Pd at the Σ13 symmetric tilt grain boundary of bcc Mo with boundary plane (431) and tilt axis [-111], solute on the Mo site 1.7 Å away from the interface plane, boundary area of 1.01 nm² per solute atom; r²SCAN (remark: this method missed its lab check); dopant or impurity segregation energy, bulk Mo substitutional site as zero (negative if trapped): -0.59 eV